Calculated properties

Crystal; Symmetry; System; Functional; Remark; CBM depth below vacuum [eV]
LiZnCl3; Cmc2_1, orthorhombic; freestanding sheet, N = 2 layers; HSE03; -; 2.75
Ag2HgGeSSe3; Cm; (010) surface, 8.3 Å film; MS-B86bl; -; 4.24
Cs2TiBr5I; I4mm; (100) surface, 15.3 Å film; LDA; -; 5.08
laurionite-type HPbOI(010); -; 10.4 Å thick; vdW-DF-C09; -; 2.63
WMoS3Se; -; freestanding sheet; r2SCAN; doubtful; 4.33
SiBiTe3; P-31m, trigonal; freestanding sheet, N = 2 layers; TASK; -; 3.30
SiAs2; -; freestanding sheet; vdW-DF3-opt1; -; 4.06
NaInSe2(11-20); R-3m, rhombohedral; 7.9 Å thick; LAK; -; 3.23
perovskite InCrO3(100); -; 10.7 Å thick; optB88-vdW; not the ground state; 4.76
KGdS2(11-20); R-3m, rhombohedral; 8.1 Å thick; HISS; -; 1.87
YScSb2(001); Pmmn, orthorhombic; 8.4 Å thick; MGGAC; -; 3.99
HfPtS3Se; -; point defect P_Se in a sheet, 16.7% P doping; HSE06; doubtful; 5.27